DFT results

AcNiSbH [P3m1] | DFT-r2SCAN | reflectance (λ = 450 nm): 35 % | reflectance (λ = 550 nm): 30 % | reflectance (λ = 633 nm): 29 % | reflectance (λ = 650 nm): 29 %